a single Ta adatom at an A step (with a square microfacet) of Pd(111) | transition-state theory on r²SCAN+rVV10 with PBEsol's prefactor (remark: this method missed its lab check on barriers; the adatom is metastable, as it's lower once it enters or rearranges the surface; the slab's magnetism may be an artefact) | hopping rate per path along the step edge, at its foot, at 25 °C: 0.0074 s⁻¹ | hopping rate per path along the step edge, at its foot, at 100 °C: 6.4 s⁻¹ | hopping rate per path along the step edge, at its foot, at 250 °C: 14000 s⁻¹ | hopping rate per path along the step edge, at its foot, at 400 °C: 1e+06 s⁻¹